DFT results

r²SCAN+rVV10 predicts that C4N4Te (P2_12_12_1, No. 19) has a field gradient Vzz (Te) of 75.4 ×10²¹ V/m² and a field gradient's asymmetry (Te) of 0.97.

r²SCAN predicts that CaBeCl4 (I41/amd) has a calculated band gap of 6.45 eV.

r²SCAN gives Co2PdPtSi2 (P4mm) a net moment of 0.09 μB/atom.

r²SCAN gives AlTm (Pbcm, No. 57) a unscreened plasma energy of free electrons of 2.46 eV, a least unscreened plasma energy over polarisations of 1.87 eV, a lowest plasmon of 14.31 eV, a plasmonic quality −ε1/ε2 at 633 nm of 0.20, a sunlight absorbed by an opaque piece of 41 % and a daylight through a 10 nm film of 25 %.